First-principles data

We ran vdW-DF2 on N2O on a (2×2)-O overlayer at fcc hollows on Ir(111), θ_O = 1/4 ML (coverage 0.98 × 10¹⁴ cm⁻², molecular state) (remark: at best metastable, as a reacted form is lower in r2SCAN+rVV10) and found that its shortest N-Ir bond length between adsorbate and surface is 2.12 Å.
We ran a mean-field microkinetic model on r2SCAN+rVV10//rev-vdW-DF2 (worse than guessing on published processes) on thermal ALD of molybdenum films on Mo(110) from MoI4, with CH3OH as the second reactant (doses: 10 Pa for 2 s then 100 Pa for 10 s, with 5 s purges) (remark: this model missed its lab check; no growth of Mo; that may be false, as this functional puts deposition too far uphill; not yet steady) and found that its net GPC (Mo, 100 °C) is 0.00 atoms/nm².
When off-center Si on the Zr site in orthorhombic ZrSi (Cmcm, No. 63) is calculated with RPBE + dilute-defect thermodynamics (remark: not checked against measurements), the E_f,eff (low T, stoichiometric composition) is 2.83 eV.
We ran B2GP-PLYP-D3(BJ)//ωB97X-D3(BJ) on gaseous RuCl2(NH2) (name: amidodichlororuthenium) (remark: not checked against measurements) and found that its vertical electron affinity EA_v is 1.66 eV, its adiabatic EA is 2.44 eV and its VDE (anion) is 2.85 eV.
When interstitial Li in diamond-cubic Ge (Fd-3m) (in the lowest form on its migration path) is calculated with r²SCAN (remark: this method missed its lab check), the Ω_rel for q = +1 with E_F at the valence-band maximum is 9.1 Å3 and the defect relaxation volume in charge state +1 at E_F = E_CBM is 16.5 Å3.
When the reaction SiCl2(g) + CH3* → CH2(SiHCl2)* (insertion in a surface bond) at a surface C atom on 4H-SiC (000-1) surface with the remaining sites H-covered (H bonded to a neighbouring C, A = 0.98 nm² per cell) is calculated with ωB97M-V//r2SCAN+rVV10 (remark: not checked against measurements), the activation barrier relative to the adsorbed state is 2.20 eV, the transition-state energy relative to the separated reactants is 1.90 eV, the barrier for the reverse reaction is 3.38 eV and the overall energy barrier (largest rise from any state to a later one) is 2.20 eV.
When inward migration of F at the NiSi2(111) surface with Si termination (2.0 F/nm², most stable surface site → most stable subsurface site within the top 2.58 Å) is calculated with RPBE + harmonic transition-state theory on rescaled rev-vdW-DF2 geometries and vibrations (remark: not checked against measurements; a whole plane shifted sideways, so it may depend on the slab's size; a lower route may have been missed), the log10 of the rate coefficient in 1/s at 200 °C is -36.6, the log10 of the rate coefficient in 1/s at 300 °C is -28.1 and the log10 of the rate coefficient in 1/s at 400 °C is -22.1.
When antipolar orthorhombic (Pbca) HfO2 with B on 6.25% of the cation sites and compensating vacancies on 1.56% of the O sites (stress-free, one quasi-random Hf30B2O63 cell) is calculated with PBEsol (remark: not checked against measurements), the shortest lattice parameter of the pseudocubic cell is 5.025 Å, the intermediate axis length of the pseudocubic unit cell is 5.028 Å and the longest cell edge in the pseudocubic setting is 5.201 Å.
We ran HSE06-D3//r2SCAN+rVV10 on OH adsorbed on amorphous Al2O3 with 7.2 OH per nm² (coverage 0.90 per nm², reacted: OH2 (with H from the surface, on Al)) (remark: not checked against measurements; one small patch, and a learned potential made the glass; the surface is metastable, as it has a lower form; other products may be lower) and found that its E_ads for reactive adsorption from the gas phase (negative if exothermic) is -1.18 eV.
We ran CCSD(T)//PBE0-D3(BJ) on the gas-phase reaction cyclo[C(CH(CH3)2)CH2CH2CH(CH3)CH2CH] → cyclo[C(CH(CH3)2)CH2CH2CH(CH3)CHCH] + H (remark: not checked against measurements) and found that its ΔH_r(T = 298 K) is 350.6 kJ/mol.
When a bilayer of WSSe (S-W-Se from the bottom) in AbA BcB stacking (sites lettered from the bottom, anions in capitals) is calculated with HSE06 on r2SCAN+rVV10 geometries (remark: not checked against measurements), the zone-center VBM energy with the top-side vacuum level set to zero is -4.716 eV, the wavefunction weight on layer 1 from the bottom at the valence band edge E_v is 81 %, the wavefunction weight on layer 2 from the bottom at the valence band edge E_v is 19 %, the CBM energy at the K point referenced to the top-surface vacuum level is -3.264 eV, the fraction of the CBM probability density in layer 1 from the bottom is 0.00 % and the fraction of the CBM probability density in layer 2 from the bottom is 100 %.
We ran PBEsol on Pca2₁ Hf0.5Zr0.5O2 with 6.25% La on cation sites, compensated by vacancies on 1.56% of O sites ((111) film, in-plane biaxial strain +3%, a single quasi-random Hf15Zr15La2O63 configuration) (remark: not checked against measurements) and found that its unit-cell edge length a is 5.332 Å, its lattice constant b is 5.130 Å and its c-axis length is 5.144 Å.
When a vacant oxygen site in hexagonal La2O3 (O sublattice position coordinated by 6 La atoms, mean separation 2.73 Å, total spin magnetization 0 μB (charge state 0), 1 μB (charge state -1)) is calculated with r²SCAN (remark: one charge is never the lowest (negative U); one charge would lose its carrier to a band; the host itself traps this carrier about as well; this method missed its lab check), the (0/-) charge transition level above the VBM is 4.28 eV and the (0/-) charge transition level below the CBM is -0.05 eV.
When gaseous Rh(Me-amd)(C2H4)2⁺ (doublet, cation of: (N,N'-dimethylacetamidinato)bis(ethylene)rhodium) is calculated with ωB97X-D3(BJ), the largest C2H4-Rh-N angle is 163 degrees and the θ_N-Rh-N is 65 °.
When Hf(NEt2)4 adsorbed on bare β-Mo2N(001) (coverage 0.69 × 10¹⁴ cm⁻², molecular state) is calculated with rev-vdW-DF2 (remark: the same calculation in r2SCAN+rVV10 missed its lab check; the surface is metastable, as it has a lower form), the adsorption energy E_ads (negative = exothermic) is -2.59 eV.
We ran ωB97M-V//r2SCAN+rVV10 on the reaction Zn* + 2 HCl(g) + NMe3(g) → Zn vacancy holding 2 H + ZnCl2(NMe3)(g) at a top Zn atom (originally bonded to 3 O) on pristine wurtzite ZnO(10-10) (surface unit cell of 1.34 nm²) (remark: not checked against measurements) and found that its ΔE_overall per atom removed is -2.35 eV.